DFT results

Crystal & System & Method & Remark & Result \\
\hline
bare CoSi2(111), ending in a Si-Co-Si trilayer & surface Co atom (bonded to H and 7 Si; 0.5 Å below the adsorbate-free surface's top heavy atom) beside reacted SiH3(NEt2) (split into C4H12NSi (on Co and Si) and H (on Co and Si)), coverage 0.91 per nm² & r2SCAN on r2SCAN+rVV10 geometries & other products may be lower & ground-state QTAIM charge of Co -0.94 e; q_Bader(Co) with the core hole (hole charge included) -0.67 e \\
bare Co(0001) surface & surface Co atom (bonded to 9 Co, and to Mo of the adsorbate; 0.2 Å below the adsorbate-free surface's top heavy atom) beside the adsorbed product of the step MoF6 → MoF5* + F*, coverage 1.19 per nm² & r2SCAN on r2SCAN+rVV10 geometries & the product may have lower forms & ground-state QTAIM charge of Co -0.14 e; q_Bader(Co) with the core hole (hole charge included) -0.21 e; Co atomic spin moment (ground state) 1.62 μ_B; Co local magnetic moment (spin part, with core hole) 0.30 μ_B \\